Calculated properties

## Al<sub>2</sub>Zr<sub>3</sub> (space group P4<sub>2</sub>/mnm), (100) face, terminated by 2 Al, with Zr beneath
DFT (r2SCAN) results
E<sub>vac</sub> − E<sub>F</sub>: 4.14 eV

## NbO2 (space group C2/m), (001) surface, ending in NbO3 over Nb
DFT (r2SCAN) results
surface energy per unit area: 1.31 J/m2

## NaPO3NH3 (space group P63), O on N's site, in equilibrium with the phases into which the crystal would decompose
r²SCAN with HSE06 band edges results
formation energy at the VBM for charge state +1: -1.95 eV
formation energy at the VBM for charge state -1: 5.64 eV

## HgNbS<sub>4</sub> (space group P-1)
r²SCAN+rVV10 results
calculated minimum vertical gap between the valence and conduction bands: 0.88 eV
bandgap calculated with spin–orbit coupling (SOC): 0.76 eV

## Ba<sub>2</sub>Bi<sub>2</sub>Zn (space group Ibam), vacancy on the Bi sublattice
r²SCAN+rVV10 with HSE06 band edges results
remark: further charges may be stable
(0/1+) donor level above the valence band: 0.53 eV
(0/1+) donor level below the conduction band: 0.02 eV

## AlAs (space group F-43m), S migration by the interstitial mechanism, zinc-blende, charge 0
DFT (r2SCAN) results
migration barrier in all three dimensions: 0.85 eV

## Cu<sub>2</sub>GeS<sub>4</sub>Sr (space group P3<sub>2</sub>21), Sb atom occupying a Ge lattice site
r²SCAN with HSE06 band edges results
zero-phonon transition energy for electron capture by the q = +1 defect: 1.22 eV
relaxation energy E<sub>rel</sub> (electron capture, initial charge +1): 0.35 eV
mean phonon energy E<sub>ph</sub> for capture of an electron by the +1 charge state: 38 meV
S (Huang–Rhys, lower bound) for e⁻ capture at q = +1: 9.2
classical electron capture barrier for charge state +1: 0.55 eV
luminescence band maximum for radiative capture of an electron by the defect with charge +1: 0.87 eV

## As<sub>4</sub>In<sub>2</sub>SnZn (space group I-42m), (101) face, terminated by half a plane of Zn, with As beneath, from the bulk band edges
hybrid DFT (HSE06) results
IP: 5.14 eV